## bare Co(0001) versus amorphous SiO2 with 4.1 OH per nm², initial uptake of HfCl4 after the inhibitor 3-hexyne (100 Pa; a layer with a one-molecule gap in each cell wherever it stays), precursor at 10 Pa
transition-state theory on rev-vdW-DF2//r2SCAN+rVV10 (no better than guessing on published processes) results
remark: this method missed its lab check on sticking probabilities; first steps on ideal surfaces, not a film's selectivity; one patch of a glass that a learned potential made; the limits are for a further step that takes 1 s or no time; the slab has a lower form; this approach missed its lab check on selectivity; uptake on Co(0001) is rough
lower limit of log10 of the uptake-rate ratio Co(0001)/SiO<sub>2</sub> at 150 °C: -10.3
lower limit of log10 of the uptake-rate ratio Co(0001)/SiO<sub>2</sub> at 250 °C: -11.1
lower limit of log10 of the uptake-rate ratio Co(0001)/SiO<sub>2</sub> at 350 °C: -11.3
upper bound of log_10(r_Co(0001)/r_SiO<sub>2</sub>), r = uptake rate, at 150 °C: -0.6
upper bound of log_10(r_Co(0001)/r_SiO<sub>2</sub>), r = uptake rate, at 250 °C: -0.6
upper bound of log_10(r_Co(0001)/r_SiO<sub>2</sub>), r = uptake rate, at 350 °C: -0.3